At the ωB97X-D3(BJ) level, gaseous AsFCl⁺ (singlet, cation of: chlorofluoroarsenic) shows a harmonic frequency 1 of 3 (lowest to highest) of 254 cm^-1, a harmonic frequency 2 of 3 (lowest to highest) of 537 cm^-1 and a harmonic frequency 3 of 3 (lowest to highest) of 810 cm^-1.
At the r2SCAN meta-GGA level, interstitial Mo in HfSiO4 in I41/amd shows a Bader charge of the Mo atom in charge state -2 of 0.11 e and a Bader charge of the Mo atom in charge state -4 of -0.24 e.
According to r²SCAN + Boltzmann transport with electron-phonon scattering, NbPd₂ in Immm, #71 (axes a < b < c) (remark: this method missed its lab check) has a phonon-limited electrical resistivity along a at 295 K of 9.85 micro-ohm cm, a b-axis phonon-limited resistivity at 295 K of 10.5 micro-ohm cm, a ρc(295 K), phonon-limited of 20.5 micro-ohm cm, an electron-phonon resistivity ρe-ph at 295 K (inverse of the orientationally averaged conductivity) of 12.2 micro-ohm cm and an electron mean free path at 295 K, ρλ/ρph of 7.11 nm.
At the rev-vdW-DF2//r²SCAN+rVV10 level, the reaction [C4H11O3P]* + Ru(tmm)(CO)3 → [C4H11O3P]Ru(tmm)(CO)2* + CO (Ru(tmm)(CO)3 = tricarbonyl(trimethylenemethane)ruthenium) at a full inhibitor layer of butylphosphonic acid (bound by BuPO3H2 + OH* → PC4H10O3* + H2O; 3.4 per nm²) on non-crystalline TiO₂ with 4.1 surface OH groups per square nanometer (1.46 nm² cell) (remark: not checked against measurements; one patch of a glass that a learned potential made; the separated products may be too high) shows a reaction energy from the separated reactants to the separated products of 0.92 eV.
At the B3LYP-D4/C-PCM with no outer waters level, the aqueous [Cu(C₃H₃O₄)(H₂O)₄]⁺ ion (square pyramidal, doublet, ligand bound by 1 carboxyl O, protonated at carboxyl O; ligand, in any protonation state: malonate) shows a highest harmonic vibrational frequency of 3813 cm^-1.
According to HSE06 (partly with r²SCAN force constants) + T-matrix, a substitutional Ge impurity at the C site (Ge_C) in 4H-SiC (4H polytype, hexagonal (h) C site, charge +1, 1 unpaired electron) (remark: not checked against measurements; the defect's scattering is probably a little low; a weak resonance can come from the cell's size; leaves out scattering by the defect's spin or reorientation; rough, as its electronic state depends on the k-points; the force constants are rough) has a resonant frequency of phonon–defect scattering of 4.5 THz.
According to PBE0-D3(BJ)//ωB97X-D3(BJ), the ionizing collision of an electron with a free SnBr₂ molecule producing SnBr + Br⁺ + 2e (remark: not checked against measurements) has a thermodynamic energy threshold E_thr at 0 K of 15.11 eV.
According to harmonic transition-state theory on r²SCAN+rVV10//rev-vdW-DF2, the step from cyclo[C(C(CH₂)(CH₃))CHCHC(CH₂)CHCH]* and O* (initial state) to cyclo[C(C(CH)(CH₃))CHCHC(CH₂)CHCH]* and OH* (final state) on the Ru(0001) facet (remark: the same calculation in rev-vdW-DF2 missed its lab check on barriers) has a log10 of the forward rate constant in site⁻¹ s⁻¹ at 200 °C and unit coverages of -3.9, a log10 of the forward rate constant in site⁻¹ s⁻¹ at 300 °C and unit coverages of -0.9, a log10 of the forward rate constant in site⁻¹ s⁻¹ at 400 °C and unit coverages of 1.2 and a log10 of the reverse reaction rate per site in s⁻¹ at unit coverages and 300 °C of 3.3.